First-principles data

IrPd2In4 (I4/mmm) by r2SCAN => Ir 5d projected DOS at the Fermi level (states/eV per Ir atom) 1.23, Pd 4d projected DOS at the Fermi level (states/eV per Pd atom) 0.29, In 5s projected DOS at the Fermi level (states/eV per In atom) 0.075, In 5p projected DOS at the Fermi level (states/eV per In atom) 0.40
CoRh2Zn (P4/mmm) by r2SCAN => electronic density of states at the Fermi level N(EF) 0.62 per eV per atom
triclinic KAlSi3O8 (P-1, No. 2) by r2SCAN => elastic constant C45 6.3 GPa, elastic constant C46 -1.9 GPa, elastic constant C56 -1.9 GPa
Sr6Lu2Al4O15 (C2) by r2SCAN => energy spacing of the two uppermost valence bands 0.01 eV
monoclinic EuBr3·6H2O (P2/c, No. 13) by r²SCAN+rVV10 => elastic constant C46 0.7 GPa
monoclinic potassium copper tin telluride (KCuSnTe3) (P21/m, No. 11) by r²SCAN+rVV10 => electronic density of states at the Fermi level N(EF) 0.10 per eV per atom
Tl6Br5F (C2/m) by r²SCAN+rVV10 => energy spacing of the two uppermost valence bands 0.41 eV
tetragonal intermetallic Co2NiPt (P4/mmm, No. 123) by r2SCAN => net magnetization 1.24 T, spin polarization ratio at the Fermi level -56 %
tetragonal praseodymium neodymium nitride (Pr4NdN5) (I4, No. 79) by r2SCAN => atomic volume 17.6 Å³/atom
monoclinic zinc nickel fluoride (ZnNiF5) (C2/c, No. 15) by r²SCAN+U => Néel temperature TN 43 K, mean-field transition temperature TMF 105 K, Curie–Weiss θ -90 K, bandwidth of the spin-wave dispersion 56 meV, spin-wave velocity along the fastest direction 28 km/s, slowest magnon speed 8.3 km/s
rhombohedral copper vanadium sulfide (CuVS2) (R3m, No. 160) by r2SCAN => energy above hull (E_hull) 104 meV atom⁻¹, cohesive energy per atom 4.44 eV per atom, ρ 4.82 g/cm3
hexagonal intermetallic LaRu2Ga3 (P6/mmm, No. 191) by r2SCAN => bulk resistivity times mean free path along the axis where the product is largest 27.7 ×10⁻¹⁶ Ω m²